1. ordered Hf₀.₅Zr₀.₅O₂ (100) (Pmmn), 5.4 Å film: PBE calculated smallest direct gap 2.612 eV